First-principles data

When Zr6Ni7Sn6 (P-4m2) is calculated with r2SCAN, the net magnetic moment is 0.00 μB/atom.
When LiGeTaO5 (P21/c) is calculated with r2SCAN, the net magnetic moment is 0.00 μB/atom.
When SrMo₄Re₂Se₈ (P1̄) is calculated with r2SCAN, the net magnetic moment is 0.00 μB/atom.
When KNaAc₂N₄H₄ (Cm) is calculated with r2SCAN, the net magnetic moment is 0.00 μB/atom.
When KSbO2 (C2/c) is calculated with r2SCAN+rVV10, the net magnetic moment is 0.00 μB/atom.
We ran r2SCAN+rVV10 on NaBiS₂ (Fd3̄m) and found that its net magnetic moment is 0.00 μB/atom.
We ran r2SCANh on ordered inverse spinel MgGa₂O₄ (P4₁22) and found that its net magnetic moment is 0.00 μB/atom.
We ran r2SCAN+rVV10 on K6Li3Al3Sb2As4 (Ibam) and found that its net magnetic moment is 0.00 μB/atom.
We ran r2SCAN on Y₁₉Hf₂N₂₃ (P4/mmm) and found that its net magnetic moment is 0.00 μB/atom.
When CaHgSn₂As₂ (P3̄m1) is calculated with r2SCAN+rVV10, the net magnetic moment is 0.00 μB/atom.
We ran r2SCAN on BiScO3 (R-3) and found that its net magnetic moment is 0.00 μB/atom.
We ran r2SCAN on La2Cu2Ge3 (Cmcm) and found that its net magnetic moment is 0.00 μB/atom.
We ran r2SCAN+rVV10 on Sn₂S₃ (R3̄) and found that its net magnetic moment is 0.00 μB/atom.
When Co₃Cu₂Si (P2₁/m) is calculated with r2SCAN (remark: the magnetic order is undecided), the net magnetic moment is 0.76 μB/atom.
When Li₃AgIn₄S₈ (P4̄) is calculated with r2SCAN, the net magnetic moment is 0.00 μB/atom.
We ran vdW-DF3-opt2 on BaBiTe₂F (P2₁/m) and found that its net magnetic moment is 0.00 μB/atom.
When Ni₅Al₄Si₄ (P4̄3m) is calculated with r2SCAN, the net magnetic moment is 0.00 μB/atom.
We ran r2SCAN+rVV10 on RbTa7Mo2N10 (P-6m2) and found that its net magnetic moment is 0.00 μB/atom.
When KBa₄Sr₃Ir₄Ta₄O₂₄ (P4̄3m) is calculated with r2SCAN (remark: the magnetic order is undecided), the net magnetic moment is 0.02 μB/atom.
When Fe₂NiSi₃ (P2₁2₁2₁) is calculated with r2SCAN, the net magnetic moment is 0.00 μB/atom.
We ran r2SCAN+U on Cu₆HfO₈ (Fm3̄m) and found that its net magnetic moment is 0.00 μB/atom.
We ran r2SCAN+U on CuTaWO₆ (P4̄2₁m) and found that its net magnetic moment is 0.00 μB/atom.
We ran r2SCAN+rVV10 on 4H-Ag (P6₃/mmc) and found that its net magnetic moment is 0.00 μB/atom.
When CsCuThSe₂S (Cmcm) is calculated with r2SCAN, the net magnetic moment is 0.00 μB/atom.
When W3C2 (P31m) is calculated with r2SCAN, the net magnetic moment is 0.00 μB/atom.
When Sr₂BeSb₂ (P4₂/mcm) is calculated with r2SCANh, the net magnetic moment is 0.00 μB/atom.
We ran r2SCAN+rVV10 on Cs₂InGaTeS₃ (Cm) and found that its net magnetic moment is 0.00 μB/atom.
We ran HSEsol on Ba₁₄Ag₁₄Sb₁₃N (P3) and found that its net magnetic moment is 0.00 μB/atom.
When CsLaTaNbO7 (Pc) is calculated with r2SCAN, the net magnetic moment is 0.00 μB/atom.
When LiH₂AsO₄ (C2/c) is calculated with r2SCAN+D4, the net magnetic moment is 0.00 μB/atom.
We ran r2SCAN on Sc₅CN₄ (I4/m) and found that its net magnetic moment is 0.00 μB/atom.
When KS₆ (P1) is calculated with r2SCAN+rVV10, the net magnetic moment is 0.00 μB/atom.